First-principles data

With rev-vdW-DF2, we obtain for solid Zr(C7H7)2Cl2 (C7H7 has SMILES C=Cc1cc[cH-]c1) (molecular solid, C2/c, 2 f.u. per primitive cell) a mean Zr–Cl bond distance of 2.458 Å, a mean Zr–C bond distance of 2.527 Å, a minimum intermolecular Cl–H distance of 2.62 Å, a closest intermolecular H···H contact of 2.18 Å and a minimum intermolecular C–H distance of 2.76 Å. Calculations on solid Zr(C5H5)2Cl2 (molecular crystal, space group P-1, 4 formula units per primitive cell) with rev-vdW-DF2 yield a mean Zr–Cl bond distance of 2.457 Å, a mean Zr–C bond distance of 2.519 Å, a minimum intermolecular Cl–H distance of 2.63 Å, a closest intermolecular C···C contact of 3.21 Å and a closest intermolecular H···H contact of 2.14 Å.